crystal  system  theory  remark  initial-state contribution to the O 1s binding energy shift from the average over O atoms in the defect-free film [eV]  O 1s binding energy shift without final-state effects, relative to the same atom in the absence of the defect [eV]
low-density a-InGaZnO4 model with ρ = 5.24 g·cm⁻³  O atom (bonded to 2 Ga and 1 Zn; 1.68 Å from the defect) at interstitial H (charge +1; as a hydroxyl; nearest metals Ga at 2.5 Å, Ga at 2.6 Å, Zn at 2.6 Å, In at 2.7 Å and Ga at 2.9 Å)  r²SCAN  not checked against measurements; a learned potential made the glass; without the cell's charged background, about 0.2 eV higher per unit of positive charge; with the core hole its sign may differ  0.51  0.60